Computed values

HSE06 ΔSCF on r²SCAN+rVV10 geometries run on fluorinated w-ZnO(101̄0), 11.9 F nm⁻², surface Zn atom (bonded to O and 2 F, and to Cl of the adsorbate; 0.2 Å below the adsorbate-free surface's top heavy atom) beside intact adsorbed SiMe3Cl, coverage 0.75 per nm² (remark: its lab check passed, but had no case like this; the surface is metastable, as it has a lower form; its calibration, in a metal, may not carry over; at best metastable, as a reacted form is lower; a bond of the surface opens) finished: Zn 2p3/2 core-level binding energy (CLBE, from the surface's pre-adsorption vacuum level, aligned to one measured peak) = 1028.94 eV